DD-PBE0 on HSE06 geometries run on rutile GeO2 (P4_2/mnm), complex of a N-on-O substitution and a N-on-O substitution, charge +1, spin 1/2, about C1 symmetry, nucleus: Ge with 5 O at 1.84 to 1.93 Å and 1 N at 1.93 Å, 1.93 Å from the atom with the most spin (remark: this charge is never the stable one; the sign means little, as η is near 1) finished: C_Q(⁷³Ge) = -27.8 MHz
harmonic transition-state theory on optB88-vdW//rev-vdW-DF2 run on reaction ZrCpCl3* + SiCl3* → ZrCpCl2* + SiCl4* on Si-terminated ZrSi2(021) (axes c < a < b) (remark: the same calculation in rev-vdW-DF2 missed its lab check on barriers; only an estimate, as no saddle converged; further bonds break past the saddle) finished: log10 of the forward rate constant in s⁻¹ at 200 °C, per site at unit coverages = 4.9, log10 of the forward rate constant in s⁻¹ at 300 °C, per site at unit coverages = 6.2, log10 of the forward rate constant in s⁻¹ at 400 °C, per site at unit coverages = 7.2, log10(k_rev/s⁻¹) at 300 °C, per site at unit coverages = 12.4